First-principles data

Ti₃Co₂NiGeSi₂ (Pm) / MACE-MPA-0 (machine-learned potential) / shear modulus (Hill average): 78.09 GPa / Young's modulus (Hill average): 204.9 GPa / highest zone-centre vibration of the computed cell: 407.6 cm⁻¹ / energy of mixing from Ti3Co3GeSi2 and Ti3Ni3GeSi2 in the P-6 structure: -3.935 meV/atom
magnesium tin zinc oxide MgSnZn₈O₁₀ (P-4) / SevenNet-l3i5 (machine-learned potential) / shear modulus (Hill average): 26.24 GPa / Young's modulus (Hill average): 73.21 GPa / highest zone-centre vibration of the computed cell: 497.1 cm⁻¹ / energy of mixing from MgZn4O5 and SnZn4O5 in the I-4 structure: 3.445 meV/atom
ordered Ta₀.₅Nb₀.₅C (C2/m) / PET-OMAD-S (machine-learned potential) / shear modulus (Hill average): 145.3 GPa / Young's modulus (Hill average): 373.9 GPa / Poisson's ratio (Hill average): 0.286
PdPtSn8 (C222) / PET-OMat-S (machine-learned potential) / shear modulus (Hill average): 20.92 GPa / Young's modulus (Hill average): 55.09 GPa / highest zone-centre vibration of the computed cell: 151.9 cm⁻¹ / energy of mixing from PtSn4 and PdSn4 in the Ccce structure: 1.026 meV/atom / Poisson's ratio (Hill average): 0.317 / longitudinal speed of sound in a polycrystal: 3.055 km/s
ordered CdTe₀.₇₅Se₀.₂₅ (P-43m) / Stillinger-Weber (force field) / shear modulus (Hill average): 22.01 GPa / Young's modulus (Hill average): 56.79 GPa / energy of mixing from CdTe and CdSe in the F-43m structure: 10.13 meV/atom / Poisson's ratio (Hill average): 0.290 / longitudinal speed of sound in a polycrystal: 3.566 km/s / transverse speed of sound in a polycrystal: 1.939 km/s
GaBP2 (R3m) / PET-OMAD-S (machine-learned potential) / shear modulus (Hill average): 65.88 GPa / Young's modulus (Hill average): 164.5 GPa
ordered NaBr₀.₅Cl₀.₅ (P4/mmm) / PET-OMat-S (machine-learned potential) / shear modulus (Hill average): 12.81 GPa / Young's modulus (Hill average): 31.99 GPa / energy of mixing from NaCl and NaBr in the Fm-3m structure: 11.08 meV/atom / Poisson's ratio (Hill average): 0.249 / longitudinal speed of sound in a polycrystal: 3.810 km/s / transverse speed of sound in a polycrystal: 2.203 km/s
Sn₂Pb₂P₂BrCl (P2/m) / PBE (remark: doubtful) / shear modulus (Hill average): 19.91 GPa / Young's modulus (Hill average): 51.32 GPa / Poisson's ratio (Hill average): 0.289 / longitudinal speed of sound in a polycrystal: 3.323 km/s / transverse speed of sound in a polycrystal: 1.811 km/s / elastic Debye temperature: 197.2 K
diamond-cubic Ge (Fd-3m) / SevenNet-0 (machine-learned potential) / shear modulus (Hill average): 11.48 GPa / Young's modulus (Hill average): 31.64 GPa / elastic constant C11: 60.98 GPa / elastic constant C12: 34.28 GPa / elastic constant C44: 10.38 GPa / Poisson's ratio (Hill average): 0.378; vs measured: shear modulus 53.82 GPa (298 K, quasi-isotropic), Young's modulus 128 GPa, C11 124 GPa (diamond, 298 K, ultrasound), C12 48.3 GPa (single crystal, 298 K, adiabatic), C44 67 GPa (cubic, single crystal, 298 K, adiabatic), Poisson's ratio 0.273 (300 K)
niobium tantalum titanium oxide NbTaTi₂O₈ (C2/m) / MACE-MPA-0 (machine-learned potential) / shear modulus (Hill average): 78.54 GPa / Young's modulus (Hill average): 207.8 GPa / highest zone-centre vibration of the computed cell: 610.7 cm⁻¹ / Poisson's ratio (Hill average): 0.323 / longitudinal speed of sound in a polycrystal: 7.080 km/s / transverse speed of sound in a polycrystal: 3.619 km/s
Ge7C (P-43m) / PET-OMAD-S (machine-learned potential) / shear modulus (Hill average): 43.21 GPa / Young's modulus (Hill average): 110.2 GPa / highest zone-centre vibration of the computed cell: 509.2 cm⁻¹ / energy of mixing from C and Ge in the Fd-3m structure: 263.8 meV/atom / Poisson's ratio (Hill average): 0.275 / Vickers hardness (empirical estimate): 6.525 GPa
K₂Na₂PCl (Pmn2₁) / PET-OMat-S (machine-learned potential) / shear modulus (Hill average): 6.70 GPa / Young's modulus (Hill average): 17.21 GPa / Poisson's ratio (Hill average): 0.285 / longitudinal speed of sound in a polycrystal: 3.540 km/s / transverse speed of sound in a polycrystal: 1.941 km/s / elastic Debye temperature: 208.1 K
ordered RuGe₀.₅Si₀.₅ (P2₁) / PET-OMAD-S (machine-learned potential) / shear modulus (Hill average): 84.20 GPa / Young's modulus (Hill average): 219.2 GPa
ordered GaAs₀.₇₅P₀.₂₅ (P-43m) / PBE+D3(BJ) / shear modulus (Hill average): 43.46 GPa / Young's modulus (Hill average): 108.9 GPa / highest zone-centre vibration of the computed cell: 346.4 cm⁻¹ / energy of mixing from GaAs and GaP in the F-43m structure: 5.473 meV/atom / Poisson's ratio (Hill average): 0.253 / Vickers hardness (empirical estimate): 6.562 GPa
ordered CdSe₀.₂₅S₀.₇₅ (P-43m) / PBE / shear modulus (Hill average): 16.42 GPa / Young's modulus (Hill average): 44.62 GPa / energy of mixing from CdSe and CdS in the F-43m structure: 4.562 meV/atom / Poisson's ratio (Hill average): 0.358 / longitudinal speed of sound in a polycrystal: 3.945 km/s / transverse speed of sound in a polycrystal: 1.853 km/s
silver aluminum gallium oxide Ag₄AlGa₃O₈ (R-3m) / PBEsol / shear modulus (Hill average): 52.33 GPa / Young's modulus (Hill average): 141.5 GPa / elastic constant C11: 256.9 GPa / elastic constant C12: 90.07 GPa / elastic constant C13: 82.18 GPa / elastic constant C33: 452.2 GPa
FePdNi2 (I4/mmm) / MACE-MPA-0 (machine-learned potential) / shear modulus (Hill average): 79.77 GPa / Young's modulus (Hill average): 209.2 GPa / elastic constant C11: 237.7 GPa / elastic constant C12: 151.4 GPa / elastic constant C13: 155.2 GPa / elastic constant C33: 268.6 GPa
intermetallic FeCoNi₂ (P4mm) / PET-OMat-S (machine-learned potential) / shear modulus (Hill average): 72.87 GPa / Young's modulus (Hill average): 192.1 GPa / elastic constant C11: 323.7 GPa / elastic constant C12: 64.82 GPa / elastic constant C13: 138.5 GPa / elastic constant C33: 253.2 GPa
intermetallic SrZrBi₂ (R-3m) / PET-OMat-S (machine-learned potential) / shear modulus (Hill average): 17.41 GPa / Young's modulus (Hill average): 46.42 GPa / elastic constant C11: 66.25 GPa / elastic constant C12: 27.94 GPa / elastic constant C13: 43.00 GPa / elastic constant C33: 57.39 GPa
zirconium platinum palladium germanide Zr₄PtPd₃Ge₄ (Pm) / PET-OMat-S (machine-learned potential) / shear modulus (Hill average): 71.66 GPa / Young's modulus (Hill average): 185.4 GPa / highest zone-centre vibration of the computed cell: 244.0 cm⁻¹
SbI3Cl2F6 (P-1) / LDA / shear modulus (Hill average): 9.77 GPa / Young's modulus (Hill average): 25.74 GPa / highest zone-centre vibration of the computed cell: 605.6 cm⁻¹ / Poisson's ratio (Hill average): 0.318
ordered Ta₀.₇₅Nb₀.₂₅N (C2) / SevenNet-0 (machine-learned potential) / shear modulus (Hill average): 147.5 GPa / Young's modulus (Hill average): 385.2 GPa / highest zone-centre vibration of the computed cell: 527.5 cm⁻¹ / energy of mixing from NbN and TaN in the I41md structure: -4.579 meV/atom / Poisson's ratio (Hill average): 0.306 / longitudinal speed of sound in a polycrystal: 6.357 km/s
HfZrN2 (Pmma) / MACE-MPA-0 (machine-learned potential) / shear modulus (Hill average): 148.3 GPa / Young's modulus (Hill average): 371.7 GPa / Poisson's ratio (Hill average): 0.253
intermetallic Pt₂AgCu₃ (Amm2) / EAM (force field) / shear modulus (Hill average): 45.94 GPa / Young's modulus (Hill average): 125.6 GPa / Poisson's ratio (Hill average): 0.367 / longitudinal speed of sound in a polycrystal: 3.908 km/s / transverse speed of sound in a polycrystal: 1.789 km/s / elastic Debye temperature: 253.5 K
SnGeSiN₄ (P2₁/m) / PET-MAD-S 1.6 (machine-learned potential) / shear modulus (Hill average): 64.47 GPa / Young's modulus (Hill average): 173.0 GPa / Poisson's ratio (Hill average): 0.342 / Vickers hardness (empirical estimate): 9.735 GPa / longitudinal speed of sound in a polycrystal: 7.303 km/s / transverse speed of sound in a polycrystal: 3.582 km/s
BiSbSe₂S (R3m) / PET-OMat-S+D3(BJ) (machine-learned potential) / shear modulus (Hill average): 16.81 GPa / Young's modulus (Hill average): 43.14 GPa / elastic constant C11: 69.09 GPa / elastic constant C12: 23.89 GPa / elastic constant C13: 22.42 GPa / elastic constant C33: 37.48 GPa
intermetallic MoCrAl (I4mm) / SevenNet-l3i5 (machine-learned potential) / shear modulus (Hill average): 57.97 GPa / Young's modulus (Hill average): 156.2 GPa / elastic constant C11: 211.8 GPa / elastic constant C12: 160.1 GPa / elastic constant C13: 131.7 GPa / elastic constant C33: 268.3 GPa
titanium chromium antimonide TiCrSb₂ (P-3m1) / PET-OMat-S (machine-learned potential) / shear modulus (Hill average): 41.27 GPa / Young's modulus (Hill average): 105.1 GPa / elastic constant C11: 122.9 GPa / elastic constant C12: 59.78 GPa / elastic constant C13: 63.72 GPa / elastic constant C33: 86.21 GPa
Al₃P₂As (C222) / GFN1-xTB (tight binding) / shear modulus (Hill average): 35.15 GPa / Young's modulus (Hill average): 90.20 GPa
Na₂Ba₆BiSbO₁₂ (R-3) / MACE-MPA-0 (machine-learned potential) / shear modulus (Hill average): 36.59 GPa / Young's modulus (Hill average): 93.82 GPa / highest zone-centre vibration of the computed cell: 575.7 cm⁻¹ / energy of mixing from NaBa3BiO6 and NaBa3SbO6 in the R-3c structure: -2.575 meV/atom / Poisson's ratio (Hill average): 0.282 / longitudinal speed of sound in a polycrystal: 4.505 km/s
Al₂Ga₂As₃Sb (Pmm2) / GFN1-xTB (tight binding) / shear modulus (Hill average): 23.85 GPa / Young's modulus (Hill average): 63.35 GPa / highest zone-centre vibration of the computed cell: 331.8 cm⁻¹ / energy of mixing from Al4As3Sb and Ga4As3Sb in the Pmm2 structure: -28.10 meV/atom / Poisson's ratio (Hill average): 0.328 / Vickers hardness (empirical estimate): 3.601 GPa
InAlAsSb (Pmm2) / PET-OMat-S (machine-learned potential) / shear modulus (Hill average): 26.39 GPa / Young's modulus (Hill average): 67.10 GPa